When the recoil ejection of F from the surface of initially adsorbate-free Mo(100) slab with F added at an areal density of 2.5 nm⁻² (primary knock-on atom F in the topmost position, 2 F–Mo bonds to the slab, directed along the normal toward vacuum, 0.79 nm² cell, 0 K) is calculated with r2SCAN+rVV10 on r2SCAN geometries (remark: the same calculation in r2SCAN missed its lab check on differences between elements' cohesive energies), the energy cost of removing a neutral fluorine atom with all atomic positions fixed is 5.66 eV.
When the recoil ejection of H from the surface of Si(111), with one H on each top Si atom, then modified (added HCl: 5.2 per nm²) (kick along the outward normal to the H atom, which has 1 H-Si bond to the surface and lies 2.27 Å below the highest atom, 1.15 nm² cell at 0 K) is calculated with RPBE on r2SCAN geometries (remark: the same calculation in r2SCAN missed its lab check on differences between elements' cohesive energies), the energy cost of removing a neutral hydrogen atom with all atomic positions fixed is 3.55 eV.
When the recoil ejection of HfF from the surface of fluorinated (001) surface of monoclinic HfO2, 7.6 bridging F per nm², with 5.7 O per nm² subsequently replaced by 2 F each (collective outward-normal kick to HfF, 2 Hf-O and 5 Hf-F surface bonds, Hf 1.61 Å below the highest atom, 1.06 nm² cell, 0 K) is calculated with r²SCAN (remark: not checked against measurements), the rigid separation energy of neutral HfF from the surface (no atoms relaxed) is 21.37 eV.
When the recoil ejection of H from the surface of H-covered Ge(111) with one H adsorbed on each first-layer Ge atom (outermost H coordinated to 1 Ge of the surface, kicked straight out along the normal, lateral cell area 1.25 nm², 0 K) is calculated with r²SCAN (remark: this method missed its lab check on differences between elements' cohesive energies), the energy cost of removing a neutral hydrogen atom with all atomic positions fixed is 3.16 eV.